Calculations on a Ru<sub>Ga</sub> center in wurtzite GaN with r2SCAN with HSE06 band edges + a polaron self-interaction correction yield a ZPL energy for hole capture by the 0 charge state of 2.36 eV, a relaxation energy for hole capture in charge state 0 of 0.55 eV, a ⟨ħω⟩ (h⁺ capture, initial q = 0) of 71 meV, a lower limit of the Huang-Rhys parameter for hole capture at q = 0 of 7.7, a classical barrier height E<sub>b</sub> for nonradiative h⁺ capture at q = 0 of 1.49 eV and a PL FWHM (300 K, hole capture, initial charge 0) of 0.50 eV.
With TASK, we obtain for hydrogen interstitial near the heterointerface of an amorphous Al<sub>2</sub>O<sub>3</sub> film on amorphous InGa<sub>3</sub>Zn<sub>2</sub>O<sub>8</sub> (within amorphous InGa<sub>3</sub>Zn<sub>2</sub>O<sub>8</sub>, 1.3 Å off interface 2, attached to 1 O in charge state q = +1, to 1 Ga and 1 In in charge state q = -1) (remark: one site in one model; a metastable level in HSE06; not converged with the cell's size; its depth differs with its charge; the same calculation in HSE06 missed its lab check) a 0/-1 trap level above the valence band edge of amorphous InGa<sub>3</sub>Zn<sub>2</sub>O<sub>8</sub> of 1.11 eV.
With r2SCAN+rVV10, we obtain for an N atom (in a molecule with no bond to the surface; bonded to H, N and C; donating an H bond to O) of intact adsorbed benzotriazole on amorphous SiO<sub>2</sub> with a surface Si-CH<sub>3</sub> density of 4.1 nm⁻² (at a coverage of 0.69/nm²) (remark: one small patch, and a learned potential made the glass) a bond length d(N-H) of 1.01 Å, a nitrogen–nitrogen bond length of 1.35 Å, a bond length d(N-C) of 1.36 Å, a hydrogen-bond distance from the donated H to the O acceptor of 2.19 Å and a vertical offset Δz from the highest non-H atom of the pre-adsorption surface of -2.4 Å.
With ωB97M-V/SMD//B3LYP-D4, we obtain for the aqueous cleavage of the Si-N bond of Si(NHSiH3)2(OH)-NHSiH3 (a cluster model of silicon nitride) by H3PO4 with H3O⁺ (3 further explicit waters, etchant at 1 mol/L, its parts already together, associative path) (remark: this method missed its lab check) a relative Gibbs energy of the pre-reactive complex (25 °C, separated reactants as zero) of 9.8 kJ mol⁻¹, a G(TS1) − G(separated reactants) for Si–O formation at 25 °C of 35.8 kJ mol⁻¹, a G(first intermediate, adduct) − G(separated reactants) at 25 °C of 12.3 kJ mol⁻¹, a Gibbs free energy of the second intermediate (adduct) relative to the separated reactants at 25 °C of -0.4 kJ mol⁻¹, a free energy of the hydrogen-transfer transition state TS2 with respect to the isolated reactants at 25 °C of 0.2 kJ mol⁻¹ and a Gibbs free energy change for forming the third intermediate (adduct) from the isolated reactants at 25 °C of -9.8 kJ mol⁻¹.
Calculations on butanethiol adsorbed on clean Co(0001) surface (0.84 nm² surface unit cell) with RPBE//r2SCAN+rVV10 (remark: not checked against measurements) yield a non-dissociative adsorption energy (negative if bound) of -0.18 eV.
Calculations on the gas-phase dissociative electron attachment e⁻ + ZnEt(iPr) → ZnEt⁻ + iPr with PBE0-D3(BJ)//ωB97X-D3(BJ) (remark: not checked against measurements) yield a 0 K thermochemical limit for the reaction of 1.72 eV.
With r2SCAN+rVV10, we obtain for one Bi atom on free-standing monolayer 1H-WS2 with two neighbouring S vacancies in the upper face (at the transition state for passing through) a sheet distortion energy (E<sub>dist</sub>) of 7.81 eV.
Calculations on the gas-phase dissociation GaH(NH2)2⁻ → GaH(NH2) + NH2⁻ with ωB97M-V//ωB97X-D3(BJ) (remark: not checked against measurements; the ion is at best metastable) yield an energy of dissociation at 0 K of 2.84 eV.
Calculations on gaseous GeN⁺ (triplet, cation of: germanium mononitride) with r2SCAN-D4//ωB97X-D3(BJ) (remark: the singlet is spin-contaminated, so the true gap is probably about twice this) yield a triplet-to-singlet electronic energy change of 0.38 eV.
Calculations on the etch step CH3F(g) → CH3 (on 1 N) + F (on 1 Si) (CH3F breaking its C-F bond) on pristine (0001) facet of β-phase Si<sub>3</sub>N<sub>4</sub> (1.50 nm² supercell) with r2SCAN+rVV10 (remark: the surface is metastable, as it has a lower form) yield a highest occupied level of the slab relative to the vacuum level before reaction of -6.21 eV, a pre-reaction lowest unoccupied energy level of the slab with respect to vacuum of -3.33 eV and an out-of-plane dipole change per cell at the transition state (relative to the surface before reaction, positive outwards) of 0.45 e Å.
Calculations on TaF5 adsorbed on Si-terminated TaSi2(10-12) with detailed balance with unit sticking on rev-vdW-DF2 (remark: this method missed its lab check on binding energies) yield a log₁₀ of the desorption rate coefficient in s⁻¹ at 200 °C of 9.1, a log₁₀ of the desorption rate coefficient in s⁻¹ at 300 °C of 10.3 and a log₁₀ of the desorption rate coefficient in s⁻¹ at 400 °C of 11.0.
Calculations on C<sub>2</sub>H<sub>5</sub>* → CH<sub>3</sub>* + CH<sub>2</sub>* on Al/Rh-terminated RhAl(110) with rev-vdW-DF2 (remark: not checked against measurements) yield an energy of reaction with all species adsorbed separately of 0.54 eV.